First-principles data

Calculations on NiCoIr2O6 (space group P1) with r2SCAN+U yield a heat of formation of -1.0 eV atom⁻¹.
With r2SCAN, we obtain for SrTiInSi2 (space group Cmc2_1) a heat of formation of -0.4 eV atom⁻¹.
With r2SCAN+U+rVV10, we obtain for Ni2W3Cl14 (space group P-1) a heat of formation of -1.0 eV atom⁻¹.
With r2SCAN, we obtain for LiSc2CuGaH (space group P4/nmm) a heat of formation of -0.5 eV atom⁻¹.
Calculations on CrMoN2 (space group Pmn21) with r2SCAN yield a heat of formation of -0.7 eV atom⁻¹.
Calculations on FeCoAl4 (space group I4_1/amd) with r2SCAN yield a heat of formation of -0.3 eV atom⁻¹.
With r2SCAN, we obtain for Ni2C (space group Pbcn) a heat of formation of 0.2 eV atom⁻¹.
Calculations on Gd2ScGe2 (space group P4/mbm) with r2SCAN yield a heat of formation of -0.9 eV atom⁻¹.
Calculations on Mg3RhO6 (space group Ia-3) with r2SCAN yield a heat of formation of -1.9 eV atom⁻¹.
With r2SCAN, we obtain for TiFeRh3ZnGa2 (space group Pmm2) a heat of formation of -0.6 eV atom⁻¹.
With r2SCAN, we obtain for CuSiO (space group P-1) a heat of formation of -1.5 eV atom⁻¹.
With r2SCAN, we obtain for ScW (space group P4/nmm) a heat of formation of 0.1 eV atom⁻¹.
With r2SCAN+rVV10, we obtain for FeSc2TaS6 (space group P-31m) a heat of formation of -1.5 eV atom⁻¹.
With r2SCAN, we obtain for VRu2B (space group Cmcm) a heat of formation of -0.4 eV atom⁻¹.
Calculations on Ti2Ru2Si (space group R-3m) with r2SCAN yield a heat of formation of -0.8 eV atom⁻¹.
With r2SCAN, we obtain for Y2Si (space group Pmma) a heat of formation of -0.7 eV atom⁻¹.
With r2SCAN+rVV10, we obtain for Cu2MoTe4 (space group I-42m) (no spin) a heat of formation of -0.1 eV atom⁻¹.
Calculations on Au2VSb (space group C2/m) with r2SCAN+rVV10 yield a heat of formation of -0.1 eV atom⁻¹.
With r2SCAN, we obtain for CrAu5 (space group C2/m) a heat of formation of -0.1 eV atom⁻¹.
With r2SCAN, we obtain for ZrTa2O7 (space group Cm) a heat of formation of -3.2 eV atom⁻¹.
With r2SCAN, we obtain for Fe21Ga7O40 (space group P1) a heat of formation of -1.7 eV atom⁻¹.
With r2SCAN, we obtain for Ca3RuCu2 (space group P2_1/m) a heat of formation of -0.1 eV atom⁻¹.
With r2SCAN, we obtain for Sr2CrMn2As2O2 (space group I4/mmm) a heat of formation of -1.7 eV atom⁻¹.
Calculations on Cr2S3 (space group Pbcn) with r2SCAN+rVV10 yield a heat of formation of -1.0 eV atom⁻¹. As measured, Cr2S3 (phase not stated) has a formation enthalpy of -110 kcal/mol (298 K).